DFT results

r²SCAN+rVV10 predicts that CdI2-type zirconium diselenide has a volumetric mass density of 5.38 g/cc, an energy relative to the most stable decomposition products of -127 meV/atom and a cohesive energy per atom of 5.36 eV atom⁻¹. Experimentally, ZrSe2 (P-3m1) has a density of 5.47 g/cm³ and a cohesive energy of 5.09 eV per atom (heats of formation).
r²SCAN+U gives InGa7Ti8F48 (P-1) a volumetric mass density of 3.88 g/cc and an energy relative to the most stable decomposition products of 3 meV/atom.
r²SCAN predicts that Ba3Bi2Se6 (C2/m) has a volumetric mass density of 5.87 g/cc, an energy relative to the most stable decomposition products of 46 meV/atom and a cohesive energy per atom of 3.82 eV atom⁻¹.
r²SCAN gives BaMg2In2 intermetallic (I4/mmm) a volumetric mass density of 4.62 g/cc, an energy relative to the most stable decomposition products of -23 meV/atom, a cohesive energy per atom of 2.47 eV atom⁻¹ and a N(EF) of 0.44 per eV per atom.
r²SCAN+rVV10 gives the calcium tin telluride CaSn4Te5 (R-3m) a volumetric mass density of 5.98 g/cc, an energy relative to the most stable decomposition products of 27 meV/atom and a cohesive energy per atom of 3.45 eV atom⁻¹.
r²SCAN predicts that B3 magnesium oxide has a volumetric mass density of 2.82 g/cc and a cohesive energy per atom of 5.10 eV atom⁻¹. When MgO (Fm-3m) is measured, the cohesive energy is 998.5 kJ/mol (standard enthalpy of atomization). When MgO (periclase, cubic, Fm-3m) is measured, the density is 3.6 g/cm³.
r²SCAN gives cobalt oxyhydroxide (R-3m) a volumetric mass density of 5.03 g/cc, an energy relative to the most stable decomposition products of 8 meV/atom and a cohesive energy per atom of 4.40 eV atom⁻¹. Experimentally, it has a density of 4.72 g/cm³.
r²SCAN predicts that CaV2O6 (Pnma) has a volumetric mass density of 3.80 g/cc, an energy relative to the most stable decomposition products of 16 meV/atom and a cohesive energy per atom of 5.96 eV atom⁻¹.
r²SCANh predicts that Ag16CdZn7Si8Se32 (I-4) has a volumetric mass density of 5.39 g/cc and an energy relative to the most stable decomposition products of 1 meV/atom.
r²SCAN+rVV10 gives InTeS (P2_1/c) a volumetric mass density of 4.73 g/cc, an energy relative to the most stable decomposition products of 123 meV/atom and a cohesive energy per atom of 3.17 eV atom⁻¹.
r²SCAN+rVV10 gives Ta6W intermetallic (R-3) a volumetric mass density of 17.19 g/cc, an energy relative to the most stable decomposition products of 18 meV/atom, a cohesive energy per atom of 8.37 eV atom⁻¹ and a N(EF) of 1.02 per eV per atom.
r²SCAN predicts that pyrochlore-type lanthanum zirconate has a volumetric mass density of 6.01 g/cc, an energy relative to the most stable decomposition products of -57 meV/atom and a cohesive energy per atom of 7.36 eV atom⁻¹. As measured, it has a density of 6.05 g/cm³ (pyrochlore, ceramic, theoretical X-ray density, XRD lattice constant).
r²SCAN+U predicts that CuTaO3 (C2/m) has a volumetric mass density of 7.06 g/cc and an energy relative to the most stable decomposition products of 29 meV/atom.
r²SCAN+rVV10 predicts that the scandium oxide Sc2O (R-3m) has a volumetric mass density of 3.80 g/cc, a cohesive energy per atom of 5.85 eV atom⁻¹ and a N(EF) of 0.789 per eV per atom.
r²SCAN predicts that Ti6Ir7Al16 intermetallic (Fm-3m) has a volumetric mass density of 7.78 g/cc, an energy relative to the most stable decomposition products of 33 meV/atom, a cohesive energy per atom of 5.51 eV atom⁻¹ and a N(EF) of 0.57 per eV per atom.
r²SCAN+rVV10 predicts that the sodium titanium telluride Na2TiTe3 (C2/m) has a volumetric mass density of 4.73 g/cc, an energy relative to the most stable decomposition products of 3 meV/atom and a cohesive energy per atom of 3.40 eV atom⁻¹.